Simulation summary

We ran DFT-r2SCAN on Sc$_2$NiPtSb$_2$ (scandium nickel platinum antimonide) in Pm, #6 and found that its m$_e$* at 8° from the (100) plane normal is 0.66 m_e, its b-axis electron effective mass is 1.3 m_e and its effective mass m$_n$* for electrons 8° away from the c axis is 1.6 m_e.
We ran DFT-r2SCAN on Ti6TaMo2 in C2/m and found that its magnetic moment is 0.0 μB/atom.
When Rh$_7$Pt$_2$ intermetallic in P-31m, #162 is calculated with DFT-r2SCAN, the bare Drude plasma energy is 8.27 eV, the lowest unscreened intraband plasma energy over electric-field directions is 7.92 eV, the lowest plasmon energy is 8.62 eV, the Q$_{LSP}$ (−ε′/ε″) at 633 nm is 1.1, the solar absorptance at zero transmittance is 16 % and the visible light transmittance of a 10 nm film is 11 %.
When Mn$_5$Al intermetallic in Cmmm, #65 is calculated with DFT-r2SCAN, the 11 component of the elastic stiffness tensor in Voigt notation is 128 GPa, the 12 component of the elastic stiffness tensor in Voigt notation is 58.2 GPa, the 13 component of the elastic stiffness tensor in Voigt notation is 36.7 GPa, the 22 component of the elastic stiffness tensor in Voigt notation is 111 GPa, the 23 component of the elastic stiffness tensor in Voigt notation is 59.1 GPa and the 33 component of the elastic stiffness tensor in Voigt notation is 121 GPa.